{"compound": "Ti2ZnO", "space_group": "Cmcm", "system": "(001) surface, 8.2 Å film", "method": "PBEsol", "surface energy [J/m2]": 1.5}
{"compound": "FeCo₅Ga₆", "space_group": "Immm, No. 71", "system": "(0 0 1) surface plane, 6.0 Å thick film", "method": "MACE-MPA-0 (machine-learned potential)", "surface energy [J/m2]": 1.5}
{"compound": "Nb2W2Mo", "space_group": "Fmm2", "system": "(110) surface, 9.1 Å film", "method": "HISS", "remark": "doubtful: it includes the strain energy of another functional's geometry", "surface energy [J/m2]": 3.5}
{"compound": "arsenopyrite-type IrN₂", "system": "(0 1 0) surface plane, 4.9 Å thick film", "method": "HSE06", "remark": "doubtful: it includes the strain energy of another functional's geometry", "surface energy [J/m2]": 0.7}
{"compound": "MnNiSn", "space_group": "F4̄3m, No. 216", "system": "(1 1 0) surface plane, 8.2 Å thick film", "method": "PBEsol", "surface energy [J/m2]": 1.6}
{"compound": "YCuO₃", "space_group": "Pbcm, No. 57", "system": "(0 1 0) surface plane, 12.1 Å thick film", "method": "r2SCAN+rVV10", "surface energy [J/m2]": 1.4}
{"compound": "Ti₃Ge₂", "space_group": "P4/mbm, No. 127", "system": "(1 0 0) surface plane, 13.5 Å thick film", "method": "WC", "remark": "doubtful: it includes the strain energy of another functional's geometry", "surface energy [J/m2]": 2.5}
{"compound": "Cd₂HgS₃", "space_group": "Cmc2₁, No. 36", "system": "(0 1 0) surface plane, 10.8 Å thick film", "method": "TM", "remark": "doubtful: it includes the strain energy of another functional's geometry", "surface energy [J/m2]": 0.3}
{"compound": "Zr₂WGe₂", "space_group": "P4/mbm, No. 127", "system": "(1 0 0) surface plane, 6.8 Å thick film", "method": "PET-OMAD-S (machine-learned potential)", "surface energy [J/m2]": 2.3}
{"compound": "FeSbSe", "space_group": "P2₁/c, No. 14", "system": "(1 0 0) surface plane, 11.3 Å thick film", "method": "rev-vdW-DF2", "remark": "doubtful: it includes the strain energy of another functional's geometry", "surface energy [J/m2]": 1.2}
{"compound": "Na₄AgI₅", "space_group": "R3̄m, No. 166", "system": "(112̄0) surface plane, 8.9 Å thick film", "method": "HSE06", "surface energy [J/m2]": 0.2}
{"compound": "Sc₂BiSe", "space_group": "R3̄m, No. 166", "system": "(101̄0) surface plane, 6.9 Å thick film", "method": "r2SCAN+D3(BJ)", "remark": "doubtful: it includes the strain energy of another functional's geometry", "surface energy [J/m2]": 0.9}
{"compound": "Ti6MoCo5", "space_group": "Cmmm", "system": "(010) surface, 12.5 Å film", "method": "EAM (force field)", "surface energy [J/m2]": 1.6}
{"compound": "BaSrGe₃", "space_group": "Cmcm, No. 63", "system": "(1 0 0) surface plane, 9.7 Å thick film", "method": "HSE06", "remark": "doubtful: it includes the strain energy of another functional's geometry", "surface energy [J/m2]": 0.8}
{"compound": "ZnNbF₆", "space_group": "P312, No. 149", "system": "(112̄0) surface plane, 12.5 Å thick film", "method": "SevenNet-0 (machine-learned potential)", "surface energy [J/m2]": 0.7}
{"compound": "CoAsS", "space_group": "Pmn21", "system": "(010) surface, 4.5 Å film", "method": "r2SCAN+SOC", "remark": "doubtful: it includes the strain energy of another functional's geometry", "surface energy [J/m2]": 1.9}
{"compound": "ZnSb2", "space_group": "P21/c", "system": "(100) surface, 9.8 Å film", "method": "PBEsol", "surface energy [J/m2]": 0.3}
{"compound": "Ga₅PSb₄", "space_group": "Imm2, No. 44", "system": "(0 1 0) surface plane, 10.6 Å thick film", "method": "PBEsol", "surface energy [J/m2]": 0.6}
{"compound": "TiWN2", "space_group": "P3m1", "system": "(11-20) surface, 7.6 Å film", "method": "r2SCAN", "surface energy [J/m2]": 1.2}
{"compound": "Rh5Cu", "space_group": "C2/m", "system": "(010) surface, 3.8 Å film", "method": "MACE-MPA-0 (machine-learned potential)", "surface energy [J/m2]": 2.1}
{"compound": "ZnPbF₆", "space_group": "R3̄, No. 148", "system": "(101̄0) surface plane, 7.6 Å thick film", "method": "PET-MAD-S 1.6 (machine-learned potential)", "surface energy [J/m2]": 0.7}
{"compound": "CuGeNO", "space_group": "Pmc2₁, No. 26", "system": "(0 1 0) surface plane, 13.5 Å thick film", "method": "r2SCAN", "surface energy [J/m2]": 1.5}
{"compound": "RhNi₃", "space_group": "I4/mmm, No. 139", "system": "(1 0 0) surface plane, 5.3 Å thick film", "method": "PBEsol", "surface energy [J/m2]": 2.6}
{"compound": "BaMnPF", "space_group": "P4/nmm, No. 129", "system": "(1 0 0) surface plane, 7.9 Å thick film", "method": "PET-OMat-S (machine-learned potential)", "surface energy [J/m2]": 0.1}
{"compound": "MnAu2Ag6", "space_group": "C2/m", "system": "(001) surface, 18.1 Å film", "method": "PBEsol", "surface energy [J/m2]": 1.1}
{"compound": "NaScS₂", "space_group": "R3̄m, No. 166", "system": "(112̄0) surface plane, 5.6 Å thick film", "method": "r2SCAN", "surface energy [J/m2]": 1.0}
{"compound": "RuRh₂Pt", "space_group": "I4/mmm, No. 139", "system": "(1 0 0) surface plane, 3.8 Å thick film", "method": "HSE06", "remark": "doubtful: it includes the strain energy of another functional's geometry", "surface energy [J/m2]": 2.7}
{"compound": "IrSi", "space_group": "P2₁/c, No. 14", "system": "(1 0 0) surface plane, 8.4 Å thick film", "method": "r2SCAN+rVV10", "remark": "doubtful: it includes the strain energy of another functional's geometry", "surface energy [J/m2]": 2.0}
{"compound": "NbPd₈", "space_group": "I4/mmm, No. 139", "system": "(1 0 0) surface plane, 16.5 Å thick film", "method": "PBEsol", "surface energy [J/m2]": 2.1}
{"compound": "θ-Al₂Cu", "space_group": "I4/mcm, No. 140", "system": "(1 0 1) surface plane, 3.8 Å thick film", "method": "PBEsol", "surface energy [J/m2]": 1.3}
{"compound": "ScAgTe₂", "space_group": "P3̄m1, No. 164", "system": "(101̄0) surface plane, 10.8 Å thick film", "method": "PBEsol", "surface energy [J/m2]": 0.5}
{"compound": "Co₄Pd", "space_group": "R3̄m, No. 166", "system": "(112̄0) surface plane, 6.3 Å thick film", "method": "SevenNet-l3i5 (machine-learned potential)", "surface energy [J/m2]": 2.3}